- Ca6RhCu5As6 (P-62m): DFT-HSE06 ρ_calc 5.03 g/cm³, energy above the convex hull of competing phases 44 meV/atom